r²SCAN gives Bi2OS2 in P4/nmm a calculated density of 7.50 g/cm^3, an energy relative to the most stable decomposition products of -7 meV per atom and a cohesive energy of 3.41 eV atom⁻¹. r²SCAN+rVV10 predicts that 2H-ScCuO2 in P63/mmc has a calculated density of 4.63 g/cm^3, an energy relative to the most stable decomposition products of 24 meV per atom and a cohesive energy of 6.13 eV atom⁻¹. r²SCAN gives TiAl9Cu5S20 in R-3m a calculated density of 3.40 g/cm^3, an energy relative to the most stable decomposition products of 40 meV per atom, a cohesive energy of 4.31 eV atom⁻¹ and an electronic DOS g(E_F) of 0.51 per eV per atom. r²SCAN gives Al4GaCuW2 in P-4m2 a calculated density of 8.80 g/cm^3, an energy relative to the most stable decomposition products of 22 meV per atom, a cohesive energy of 4.79 eV atom⁻¹ and an electronic DOS g(E_F) of 0.10 per eV per atom. r²SCAN predicts that Hf2N in Pnnm (no spin) has a calculated density of 13.41 g/cm^3, a cohesive energy of 7.19 eV atom⁻¹ and an electronic DOS g(E_F) of 0.375 per eV per atom. r²SCAN gives pyrite FeS2 in Pa-3 a calculated density of 5.05 g/cm^3, an energy relative to the most stable decomposition products of 11 meV per atom and a cohesive energy of 4.03 eV atom⁻¹. As measured, it has a density of 5 g/cm³ (pyrite, specific gravity) and a cohesive energy of 3.92 eV per atom (pyrite). r²SCAN+U gives TiFeBiCaO6 in R3 a calculated density of 6.21 g/cm^3. r²SCAN gives NiGeTe in Pca21 a calculated density of 7.71 g/cm^3, an energy relative to the most stable decomposition products of 82 meV per atom, a cohesive energy of 3.73 eV atom⁻¹ and an electronic DOS g(E_F) of 0.17 per eV per atom.